Computed values

vdW-DF3-opt1 run on InGaNSb (P3m1, trigonal), lattice fixed to that of InAlNSb (remark: doubtful: the k-mesh, or the interpolation on it, may be too coarse) finished: electronic density of states near the Fermi level (within about 0.2 eV) = 0.274 states/eV per atom
PBEsol run on NbAgSi₂ (P4/nmm, tetragonal) (remark: without LO-TO splitting) finished: top zone-centre optical mode = 376 cm^-1
MS-B86bl run on ordered Hf₀.₅Zr₀.₅V₃Ge₂ (Amm2, orthorhombic) finished: electronic density of states near the Fermi level (within about 0.4 eV) = 0.503 states/eV per atom
PET-OMat-S (machine-learned potential) run on FeRhNi₄ (Amm2, orthorhombic) finished: cell volume per atom = 12 Å^3/atom